Computed values

YCoGe in Pnma / r²SCAN / formation energy of the most stable exchange antisite pair 1.87 eV
AuSiP in R3m / r²SCAN / formation energy of the most stable exchange antisite pair 2.77 eV
Sr₆Bi₃O₂ in I4/mmm / r2SCAN+rVV10 (remark: another defect is cheaper) / formation energy of the most stable exchange antisite pair 3.38 eV
MnNi2 in I41/amd / r²SCAN / formation energy of the most stable exchange antisite pair 0.35 eV
Ru₃Al₂Ge₄ in Cmcm / r²SCAN / formation energy of the most stable exchange antisite pair 0.20 eV
Lu₂MgS₄ in Fd-3m / r²SCAN / formation energy of the most stable exchange antisite pair 1.08 eV
Cs₂TiS₃ in Cmcm / r²SCAN / formation energy of the most stable exchange antisite pair 5.00 eV
TiAg₃ in P4/nmm, elements: metals / PBEsol / formation energy of the most stable exchange antisite pair 1.46 eV
BaCaCu in Cmcm / r2SCAN+rVV10 / formation energy of the most stable exchange antisite pair 0.36 eV
Nb₅Cu₄Si₄ in I4/m / r²SCAN / formation energy of the most stable exchange antisite pair 2.05 eV
CaNi3 in R-3m / r²SCAN / formation energy of the most stable exchange antisite pair 2.50 eV
rock-salt SnTe in Fm-3m, elements: metals / r²SCAN / formation energy of the most stable exchange antisite pair 1.56 eV
Mn₂Ge in P6₃/mmc / r²SCAN / formation energy of the most stable exchange antisite pair 1.60 eV
TaMo2 in I4/mmm / r²SCAN / formation energy of the most stable exchange antisite pair 0.44 eV
NaNb₃O₈ in P2₁/c / r²SCAN / formation energy of the most stable exchange antisite pair 1.70 eV
Nb3Te in Pm-3n / r2SCAN+rVV10 / formation energy of the most stable exchange antisite pair 2.13 eV
TiFeAl in Amm2 / r²SCAN / formation energy of the most stable exchange antisite pair 0.04 eV
PaAl4 in Imma / r²SCAN / formation energy of the most stable exchange antisite pair 2.60 eV
Ca₃Pd₆Bi₅ in Immm / r²SCAN / formation energy of the most stable exchange antisite pair 0.84 eV
MgTa₂O₆ in P4₂/mnm, elements: metals / HSE06 / formation energy of the most stable exchange antisite pair 0.86 eV
Fe₅Ga₃Ge₂ in Cmcm / r²SCAN / formation energy of the most stable exchange antisite pair 0.03 eV
GdAu in Pm-3m / r²SCAN / formation energy of the most stable exchange antisite pair 2.45 eV
Ca4ZrN4 in P-1 / HSE06 / formation energy of the most stable exchange antisite pair 1.51 eV
CuSn₂As₃ in Cc / r²SCAN / formation energy of the most stable exchange antisite pair 0.81 eV
LaMnSi in P4/nmm / r²SCAN / formation energy of the most stable exchange antisite pair 2.78 eV
ScMn2Al5 in I4/mmm / r²SCAN / formation energy of the most stable exchange antisite pair 1.06 eV
Cu₂BeSiSe₄ in I-42m / r²SCAN / formation energy of the most stable exchange antisite pair 0.05 eV
MnNiAl₂ in P4/mmm / r²SCAN / formation energy of the most stable exchange antisite pair 0.86 eV
CaRh in Pm-3m, elements: metals / r²SCAN / formation energy of the most stable exchange antisite pair 1.19 eV
SnIrSe in P2₁/c / r2SCAN+rVV10 / formation energy of the most stable exchange antisite pair 4.74 eV
Fe₇Al in I4/mmm / r²SCAN / formation energy of the most stable exchange antisite pair -0.10 eV
Fe₂GeO₅ in P-1 / r2SCAN+U / formation energy of the most stable exchange antisite pair 0.61 eV